Computed values

Crystal; Symmetry; Functional; R at λ = 450 nm [%]; R at λ = 550 nm [%]; R at λ = 633 nm [%]; R at λ = 650 nm [%]
ordered BaAg2Sn1.5Ge0.5; No. 115; r2SCAN; 42; 43; 56; 59
MoRh4Ir; No. 65; r2SCAN; 72; 75; 76; 76
MnRh3Zn3; No. 166; r2SCAN; 55; 55; 58; 57
SrIr3B2; P6/mmm; r2SCAN; 44; 46; 42; 42
LaIr5; No. 191; r2SCAN; 59; 65; 69; 70
YPt2Al2; No. 129; r2SCAN; 43; 58; 63; 63
CaLaRhPd; No. 38; r2SCAN; 51; 52; 52; 52
MnAlCr4S8; F-43m; r2SCAN; 30; 29; 26; 26
C15 CeNi2; -; r2SCAN; 61; 66; 60; 58
PdAg3; No. 221; r2SCAN; 48; 61; 67; 67
Ta2VRu; No. 225; r2SCAN; 60; 62; 58; 59
Ti3Rh; Pm-3n; r2SCAN; 49; 64; 69; 69
CaYPd5Si2; P4/mmm; r2SCAN; 48; 60; 66; 66
CaY3Fe; Pm-3m; r2SCAN; 51; 53; 58; 57
BaYAuSi3; No. 69; r2SCAN; 46; 48; 45; 45
ThPt2Ge2; No. 129; r2SCAN; 48; 45; 49; 50
IrGa2Sn; No. 63; r2SCAN; 55; 53; 56; 56
MnCoRuZn; No. 216; r2SCAN; 55; 58; 61; 61
Pt2ZnAl2; No. 164; r2SCAN; 52; 48; 46; 50
Rh2PtSn; No. 123; r2SCAN; 59; 63; 62; 61
Mg3IrPt2In3; P-62m; r2SCAN; 52; 60; 69; 70
SmCr2Si2; No. 139; r2SCAN; 44; 52; 52; 50
ScHf2ZrP4; P2/m; r2SCAN; 36; 35; 35; 36
Mn3Sn2Se2; No. 166; r2SCAN; 44; 47; 48; 48